First-principles data

fluorite CeO2, uniaxial strain ε = -2% along [110] | PBE+D3(BJ) | lowest zone-center optical phonon frequency (negative if imaginary) 291.4 cm⁻¹
Ta2O5 (Cmmm, No. 65), uniaxial strain ε = +2% along [010] | PBE | lowest zone-center optical phonon frequency (negative if imaginary) 15.58 cm⁻¹ | average high-frequency dielectric constant 5.437 | static refractive index n(0) averaged over directions 2.332; vs experiment: unstrained Ta2O5 (phase not stated): electronic permittivity = 4.84 (refractive index squared), refractive index = 2.24 (single crystal, at 514.5 nm)
SnSe, isolated sheet | RPBE | lowest zone-center optical phonon frequency (negative if imaginary) 39.27 cm⁻¹
rhombohedral LiNbO3 (R3c, No. 161) | LDA | lowest zone-center optical phonon frequency (negative if imaginary) 153.2 cm⁻¹